Calculated properties

DFT (PBEsol) gives Rh3Co4Ag [Cm] a formation enthalpy of 0.17 eV atom⁻¹. DFT (r2SCAN) predicts that SrPS4 [P-1] (remark: doubtful: it includes the strain energy of another functional's geometry) has a formation enthalpy of -1.06 eV atom⁻¹. DFT (r2SCAN) predicts that NaCu2LaSb2 [P-3m1] has a formation enthalpy of -0.67 eV atom⁻¹. WC predicts that MgGaAlS3Se [Cc] (remark: doubtful: it includes the strain energy of another functional's geometry) has a formation enthalpy of -0.97 eV atom⁻¹. RPA@r2SCAN predicts that SrCoRh4P2 [Immm] (remark: doubtful: it includes the strain energy of another functional's geometry) has a formation enthalpy of -0.62 eV atom⁻¹. DFT (PBEsol) predicts that LaScP2 [R-3m] has a formation enthalpy of -1.50 eV atom⁻¹. RPA@r2SCAN predicts that W3S5Se [P3m1] has a formation enthalpy of -0.92 eV atom⁻¹. r2SCAN-L gives Sn4SSeTe2 [Cmmm] (remark: doubtful: it includes the strain energy of another functional's geometry) a formation enthalpy of -0.28 eV atom⁻¹. DFT (r2SCAN) gives RhCu2Al4 [Cmmm] a formation enthalpy of -0.54 eV atom⁻¹. DFT (r2SCAN) gives B2NP [Pmn2_1] a formation enthalpy of -0.39 eV atom⁻¹. rVV10 predicts that B2Sb4N3P3 [P3m1] has a formation enthalpy of 0.56 eV atom⁻¹. RPA@r2SCAN predicts that cubic CaRuO3 [Pm-3m] has a formation enthalpy of -1.80 eV atom⁻¹.